According to r²SCAN with HSE06 band edges, AuCa on amorphous HfO2 (remark: a learned potential made the glass; doubtful) has a p-SBH of 4.57 eV.

At the r²SCAN+rVV10 with HSE06 band edges level, the Sc(0001)–ML BiOCl interface (remark: the sheet didn't stay whole; this method failed a lab check: a barrier's change between two contacts, against spectra) shows a p-SBH of 3.35 eV.

At the r²SCAN+rVV10 with HSE06 band edges level, monolayer PbI2 on VN(100) (remark: this method failed a lab check: a barrier's change between two contacts, against spectra) shows a p-SBH of 2.90 eV.

At the r²SCAN with HSE06 band edges level, a BaBi gate electrode on SiO$_{2}$ (remark: a learned potential made the glass; doubtful) shows a p-SBH of 6.17 eV.

At the r²SCAN with HSE06 band edges level, OsTi on amorphous HfO2 (remark: a learned potential made the glass; doubtful) shows a p-SBH of 4.19 eV.

According to r²SCAN with HSE06 band edges, a PtSn gate electrode on ZrO$_{2}$ (remark: a learned potential made the glass; doubtful) has a p-SBH of 3.51 eV.

According to r²SCAN with HSE06 band edges, a PtTa gate electrode on HfO$_{2}$ (remark: a learned potential made the glass; doubtful) has a p-SBH of 3.84 eV.

At the r²SCAN+rVV10 with HSE06 band edges level, a film of Fm-3m Pt(100) on Pnma CsPbBr$_{3}$(010), lattice match 2 (remark: this method failed a lab check: a barrier's change between two metals on one substrate) shows a p-SBH of 0.398 eV.